formula; case; method; remark; result
amorphous InZnO_x (In/Zn = 1/2); Zn atom (bonded to 4 O at 1.89 to 2.04 Å), non-defective cell, melt-quench realization 2; r²SCAN; "such values missed their lab check; a learned potential made the glass"; "quadrupole coupling C_Q of ⁶⁷Zn -17.4 MHz; field-gradient asymmetry η 0.81"
amorphous In-Ga-Zn oxide (In:Ga:Zn = 1:3:2); "Zn atom (bonded to 4 O; 2.55 Å from the defect) at interstitial H (charge -1; as a hydroxyl; nearest metals Ga at 2.4 Å, Zn at 2.5 Å, In at 3.1 Å, Ga at 3.4 Å and Zn at 3.7 Å)"; LAK on r²SCAN geometries; "such values missed their lab check; a learned potential made the glass; it may ionize in a larger cell; metals trap two of the electrons, and in HSE06 such forms are almost never as stable as charge +1"; quadrupole coupling C_Q of ⁶⁷Zn 16.8 MHz
amorphous indium gallium zinc oxide with an atomic ratio of In:Ga:Zn = 1:3:6; "Zn atom (bonded to 3 O and 1 H; to 4 O without the defect; 1.94 Å from the defect) at an O vacancy holding one H (charge +1; as H on metal; the missing O was bonded to 2 Ga and 2 Zn; nearest metals Ga at 1.9 Å, Zn at 2.1 Å, Zn at 2.5 Å, Ga at 3.0 Å and Zn at 3.1 Å)"; HSE06 on r²SCAN geometries; "such values missed their lab check; a learned potential made the glass"; quadrupole coupling C_Q of ⁶⁷Zn 36.0 MHz
amorphous In-Zn oxide (In:Zn = 1:1); "Zn atom (bonded to 4 O; 3.69 Å from the defect) at an O vacancy (charge 0; the missing O was bonded to 2 In and 3 Zn; nearest metals Zn at 1.7 Å, In at 2.0 Å, Zn at 2.2 Å, Zn at 2.6 Å and In at 2.6 Å)"; r²SCAN; "such values missed their lab check; a learned potential made the glass"; "quadrupole coupling C_Q of ⁶⁷Zn 24.4 MHz; field-gradient asymmetry η 0.84"
amorphous Ga-Zn oxide (Ga:Zn = 2:1); Zn atom (bonded to 4 O at 1.93 to 2.00 Å), defect-free, quenched sample 1; r²SCAN; "such values missed their lab check; a learned potential made the glass"; "quadrupole coupling C_Q of ⁶⁷Zn -10.0 MHz; field-gradient asymmetry η 0.36"
amorphous indium gallium zinc oxide with an atomic ratio of In:Ga:Zn = 3:2:1; Zn atom (bonded to 4 O at 1.94 to 2.13 Å), non-defective cell, melt-quench realization 1; HSE06 on r²SCAN geometries; "such values missed their lab check; a learned potential made the glass"; quadrupole coupling C_Q of ⁶⁷Zn 27.0 MHz
amorphous indium gallium zinc oxide with an atomic ratio of In:Ga:Zn = 1:1:4; Zn atom (bonded to 4 O at 1.94 to 2.06 Å), non-defective cell, melt-quench realization 2; HSE06 on r²SCAN geometries; "such values missed their lab check; a learned potential made the glass"; quadrupole coupling C_Q of ⁶⁷Zn 12.9 MHz
amorphous In-Ga-Zn oxide (In:Ga:Zn = 1:1:2); "Zn atom (neighbours O at 1.92, 2.12 and 2.13 Å; H at 1.72 Å; nearest metal Zn at 2.97 Å; 1.72 Å from the defect) at an O vacancy holding one H (charge -1; as H on metal; the missing O was bonded to 2 In and 2 Zn; nearest metals In at 1.7 Å, Zn at 1.9 Å, Zn at 2.0 Å, Zn at 2.6 Å and Zn at 3.3 Å)"; r²SCAN; "such values missed their lab check; a learned potential made the glass; it may ionize in a larger cell; metals trap two of the electrons, and in HSE06 such forms are almost never as stable as charge +1; includes a lasting rearrangement of the glass"; "quadrupole coupling C_Q of ⁶⁷Zn -23.4 MHz; field-gradient asymmetry η 0.26"
amorphous indium gallium zinc oxide with an atomic ratio of In:Ga:Zn = 3:1:2; "Zn atom (bonded to 4 O; 3.96 Å from the defect) at interstitial H (charge -1; as H on metal; nearest metals In at 1.8 Å, Ga at 2.2 Å, Zn at 2.3 Å, In at 3.1 Å and In at 3.3 Å)"; r²SCAN; "such values missed their lab check; a learned potential made the glass; usually not the lowest form at this charge"; "quadrupole coupling C_Q of ⁶⁷Zn 22.4 MHz; field-gradient asymmetry η 0.48"
amorphous indium gallium zinc oxide with an atomic ratio of In:Ga:Zn = 4:1:1; "Zn atom (bonded to 4 O; 2.58 Å from the defect) at interstitial H (charge +1; as a hydroxyl; nearest metals In at 2.3 Å, In at 2.6 Å, Zn at 2.6 Å, In at 2.6 Å and In at 2.8 Å)"; HSE06 on r²SCAN geometries; "such values missed their lab check; a learned potential made the glass"; quadrupole coupling C_Q of ⁶⁷Zn -29.6 MHz
amorphous InGaZnO4 of low density (5.53 g/cm³); "Zn atom (bonded to 4 O; 3.76 Å from the defect) at interstitial H (charge -1; as H on metal; nearest metals In at 1.9 Å, In at 2.0 Å, In at 3.6 Å, In at 3.7 Å and In at 3.7 Å)"; r²SCAN; "such values missed their lab check; a learned potential made the glass; usually not the lowest form at this charge"; "quadrupole coupling C_Q of ⁶⁷Zn 28.3 MHz; field-gradient asymmetry η 0.61"
amorphous indium gallium zinc oxide with an atomic ratio of In:Ga:Zn = 5:1:3; Zn atom (bonded to 4 O at 1.92 to 1.99 Å), non-defective cell, melt-quench realization 4; r²SCAN; "such values missed their lab check; a learned potential made the glass"; "quadrupole coupling C_Q of ⁶⁷Zn 16.7 MHz; field-gradient asymmetry η 0.54"